{"formula": "indium gallium zinc oxide", "sg": "No. 160", "case": "Fe(i) center, ordered model, charge +3, 5 unpaired electrons, no free-carrier scattering, 1e20 defects/cm³, averaged over directions", "xc": "HSE06 (partly with r²SCAN force constants) + T-matrix and Boltzmann transport", "remark": "the same calculation in r2SCAN missed its lab check on dopants that give free carriers; the defect's scattering is probably a little low; leaves out scattering by the defect's spin or reorientation; the real, disordered material conducts heat much less well", "phonon thermal conductivity at 300 K with mean free paths limited to 20 nm by boundary scattering [W m-1 K-1]": 4.26, "phonon thermal conductivity at 300 K with mean free paths limited to 100 nm by boundary scattering [W m-1 K-1]": 6.50, "phonon thermal conductivity at 300 K with mean free paths limited to 1000 nm by boundary scattering [W m-1 K-1]": 10.6}